Computed values

According to r²SCAN+rVV10, the band of the symmetric Si-O stretch of O bonded to Ga and Si (mixed with the Ga-O stretch of O bonded to Ga and Si; one mode per cell) at the reacting site after the step O-H* + O-Si(SiCl3)Cl2* → (O)2Si(SiCl3)Cl* + HCl (earlier: Si2Cl6 binds at O-H and loses Cl as HCl; SiCl3 = trichlorosilyl) on InGaZnO4 (amorphous, surface OH: 6.9 nm⁻²) (cell covering 1.2 square nanometres) (remark: not checked against measurements; one small patch, and a learned potential made the glass; the product may have lower forms) has an infrared intensity (per cell, field normal to the surface) of 52 km/mol.
According to PBEsol, the band of the rock of CH3 bonded to Si (the 3rd highest in wavenumber of 3 such; one mode per cell) at the reacting site after the step SiMe3(NMe2) → SiMe3* + NMe2* on bare α-Al2O3(0001) (1.4 nm² cell) (remark: not checked against measurements; other bonds also changed, which the equation doesn't show; the product may have lower forms; rough, from few k-points) has an infrared intensity (per cell, summed over both in-plane directions) of 7.5 km/mol.
According to PBEsol, the band of the scissor of NH2 bonded to Si (the lower in wavenumber of 2 such; 2 modes per cell) at the reacting site after the step Ru(chd)(CO)3 → Ru(chd)(CO)2* + CO (chd = 1,3-cyclohexadiene) on (0001) surface of β-Si3N4 bearing 6.0 NH2 and 6.0 NH per square nanometer (cell covering 1.5 square nanometres) (remark: not checked against measurements; the product may have lower forms) has an infrared intensity (per cell, field normal to the surface) of 25 km/mol.
At the r²SCAN+rVV10 level, the band of the bend of OH bonded to Si (mixed with the Si-O stretch of OH bonded to Si; bend of CH bonded to two C and Hf; one mode per cell) at the reacting site after the step O-H* + HfCp2Me2 → O-Hf(C5H5)2Me* + CH4 on α-cristobalite SiO2(101) with 4.9 single silanols per nm² (1.6 nm² cell) (remark: not checked against measurements; the product may have lower forms) shows an infrared intensity (per cell, field normal to the surface) of 150 km/mol.
At the PBEsol level, the band of the torsion of OH bonded to Ga (the 2nd highest in wavenumber of 3 such; one mode per cell) at the reacting site after the step O-H* + MoO2Cl2 → O-MoO2Cl* + HCl on GaAs(110) passivated with one OH group on every outermost Ga and one H atom on every outermost As (cell covering 1.4 square nanometres) (remark: not checked against measurements; the product may have lower forms; rough, from few k-points) shows an infrared intensity (per cell, summed over both in-plane directions) of 130 km/mol.
At the PBEsol level, the band of the rock of CH3 bonded to Mo and Si (the 2nd highest in wavenumber of 3 such; 2 modes per cell) at the reacting site after the step SiHMe3 → SiMe3* + H* on bare molybdenum (110) substrate (cell covering 1.1 square nanometres) (remark: not checked against measurements; the product may have lower forms) shows an infrared intensity (per cell, field normal to the surface) of 0.4 km/mol.
At the rev-vdW-DF2 level, the band of the symmetric In-C stretch of CH3 bonded to In (one mode per cell) at the reacting site after the step O-H* + InMe3 → O-InMe2* + CH4 on hydroxylated monoclinic HfO2(-111) slab carrying 2.3 bridging and 2.3 terminal OH groups per square nanometer (cell covering 1.3 square nanometres) (remark: not checked against measurements; the product may have lower forms) shows an infrared intensity (per cell, field normal to the surface) of 17 km/mol.
At the PBEsol level, the band of the in-plane vibration of H bonded to three Ru (the lower in wavenumber of 2 such; one mode per cell) at the reacting site after the step C5H5* → C5H4* + H* (earlier: Cp is adsorbed alone) on bare ruthenium (0001) substrate (cell covering 1.0 square nanometres) (remark: not checked against measurements; the product may have lower forms) shows an infrared intensity (per cell, field normal to the surface) of 0.1 km/mol.
At the r²SCAN+rVV10 level, the band of the O-H stretch of OH bonded to two Zr (one mode per cell) at the reacting site after the step O-H* + MoO2Cl2 → O-MoO2Cl* + HCl on hydroxylated monoclinic ZrO2(001), with 7.5 bridging OH per nm² (1.1 nm² cell) (remark: not checked against measurements; the product may have lower forms) shows an infrared intensity (per cell, field normal to the surface) of 30 km/mol.
At the PBEsol level, the band of the Si-H stretch of SiH bonded to Ge and two Si (one mode per cell) at the reacting site after the step SiHCl3(g) → SiCl3* + H* (at the two atoms of one dimer (bare Si and bare Ge)) on adsorbate-free Si(001)-(2x1) (cell covering 2.4 square nanometres) (remark: not checked against measurements; the product may have lower forms) shows an infrared intensity (per cell, field normal to the surface) of 6.2 km/mol.
According to r²SCAN+rVV10, the band of the S-H stretch of weakly hydrogen-bonded SH bonded to Ge (the lower in wavenumber of 2 such; one mode per cell) at the reacting site after the step S-H* + Hf(NMe2)4 → S-Hf(NMe2)3* + HNMe2 on Ge(100)-2×1 saturated with one SH and one H per dimer (SH groups aligned on one side of the row) (cell covering 1.3 square nanometres) (remark: not checked against measurements; the product may have lower forms) has an infrared intensity (per cell, field normal to the surface) of 3.3 km/mol.